Simulation summary

formula, space group, case, functional, remark, ΔHf [eV/atom]
BiSb3SeTe5, Pm, -, rev-vdW-DF2, -, -0.18
orthorhombic scandium platinum aluminum silicide (Sc2Pt4AlSi), "Amm2, No. 38", -, PET-OMat-S (machine-learned potential), -, -1.14
hexagonal Y-Ir-Ga compound Y2Ir3Ga, "P63/mmc, No. 194", -, DFT-HSE06, doubtful: it includes the strain energy of another functional's geometry, -0.95
monoclinic niobium tin platinum selenide (NbSn2PtSe8), "P2/m, No. 10", -, SCAN+rVV10, -, -0.46
monoclinic Co-Ir-Cu-In compound CoIrCu4In6, "C2/m, No. 12", -, DFT-HSE06, -, 0.04
monoclinic Si8Se3S, "Cm, No. 8", -, BEEF-vdW, -, -0.19
W2IrRh, I4/mmm, -, BLYP, doubtful: it includes the strain energy of another functional's geometry, -0.18
tetragonal Cs2Ca2PAs, "P4mm, No. 99", -, DFT-PBEsol, -, -0.86
trigonal lead cadmium telluride (Pb2CdTe3), "P-3m1, No. 164", -, PET-OMat-S (machine-learned potential), -, -0.37
orthorhombic zirconium tantalum aluminum carbide (ZrTaAlC), "Imm2, No. 44", -, DFT-PBEsol, -, -0.66
monoclinic Ag4TeSe2S3, "C2/m, No. 12", -, DFT-PBEsol, -, -0.03
RbCdBiBr6, P312, -, DFT (LDA), doubtful: it relaxed to a cell whose proportions differ from the given one's by over 8%, -1.27
cubic HfNH, "F-43m, No. 216", -, DFT-PBEsol, -, -1.31
trigonal GeSeO, "P31, No. 144", -, SevenNet-0 (machine-learned potential), -, -0.83
In2SSeTe, Cm, "sheet, 1 layer", rVV10, -, -0.34
CsIF6, R-3, -, DFT-PBEsol, -, -2.04
monoclinic yttrium scandium aluminum nitride (YSc2Al3N6), "P2/m, No. 10", -, optB88-vdW, doubtful: it includes the strain energy of another functional's geometry, -1.60
orthorhombic tungsten rhenium selenide (WReSe4), "Pmmn, No. 59", "ultrathin sheet, thickness 1 layer", DFT (LDA), doubtful: it includes the strain energy of another functional's geometry, -0.24
orthorhombic NaSnBr3 (sodium tin tribromide), "Cmc21, No. 36", -, PET-OMat-S (machine-learned potential), doubtful: it includes the strain energy of another functional's geometry, -1.21
rhombohedral titanium gold carbide (Ti2Au2C), "R-3m, No. 166", -, mBEEF, doubtful: it includes the strain energy of another functional's geometry, -0.62
monoclinic Sr5CaSSe3Te2, "Cm, No. 8", -, SevenNet-0 (machine-learned potential), -, -1.93
Ta4Rh5In, P4/mmm, -, r²SCAN+SOC, doubtful: it includes the strain energy of another functional's geometry, -0.50
monoclinic sodium indium phosphide (Na3InP2), "P21/c, No. 14", -, DFT-PBEsol, -, -0.39
monoclinic Mn-Fe compound Mn2Fe, "C2/m, No. 12", -, BEEF-vdW, doubtful: it includes the strain energy of another functional's geometry, 0.08
monoclinic Ba-Mg-Au-Zn compound BaMgAu2Zn, "C2, No. 5", -, SevenNet-l3i5 (machine-learned potential), -, -0.58
rhombohedral cesium potassium gold arsenide (Cs3K2AuAs2), "R-3m, No. 166", -, DFT-r2SCAN, -, -0.56
tetragonal Pt-Co-Cu-Al compound Pt4CoCuAl6, "I4/mmm, No. 139", -, AM05, doubtful: it includes the strain energy of another functional's geometry, -0.74
monoclinic CuAg3P4Se4, "Pm, No. 6", -, DFT-PBEsol, -, -0.05
trigonal Fe-Co-Ni compound Fe3Co2Ni, "P3m1, No. 156", -, DFT-HSE06, not the ground state; doubtful: it includes the strain energy of another functional's geometry, 0.10
orthorhombic lanthanum yttrium antimonide (La3YSb4), "Cmmm, No. 65", -, DFT-PBEsol, -, -1.23
triclinic niobium sulfide (Nb2S9), "P-1, No. 2", -, optB88-vdW, doubtful: it includes the strain energy of another functional's geometry, -0.80
BaSrNH, Cm, -, DFT-PBEsol, -, -0.65